{"formula": "α-AlF3(01-12) with one extra AlF3 formula unit", "case": "reaction Al* + 3 F* + 2 CH3SH(g) → AlF(SCH3)2(g) + 2 HF(g) at the added Al atom (originally bonded to 5 F), A = 1.92 nm² per surface cell", "xc": "RPBE//r2SCAN+rVV10", "remark": "r2SCAN+rVV10 missed its lab check on which materials etch", "overall reaction energy per atom removed [eV]": 3.25}
{"formula": "solid CuCl2", "sg": "C2/m", "case": "etch reaction CuCl2(s) + 2 HBr(g) → CuBr2(g) + 2 HCl(g)", "xc": "rev-vdW-DF2//r2SCAN+rVV10", "remark": "only r2SCAN+rVV10 has a lab check's verdict; its electronic state is in doubt", "overall reaction energy per atom removed [eV]": 1.11}
{"formula": "Al2O3(0001) (α phase, bare surface)", "case": "reaction Al* + 3 HCl(g) + PMe3(g) → Al vacancy holding 3 H + AlCl3(PMe3)(g) at a top Al atom (originally bonded to 3 O), A = 1.37 nm² per surface cell", "xc": "HSE06-D3(BJ)//r2SCAN+rVV10", "remark": "not checked against measurements", "overall reaction energy per atom removed [eV]": -2.94}
{"formula": "adsorbate-free anatase TiO2(101)", "case": "reaction Ti* + 4 Hhfac(g) → Ti vacancy holding 4 H + Ti(hfac)4(g) at a top Ti atom (originally bonded to 5 O), A = 1.55 nm² per surface cell", "xc": "r2SCAN+rVV10", "remark": "this method missed its lab check on which materials etch", "overall reaction energy per atom removed [eV]": -1.60}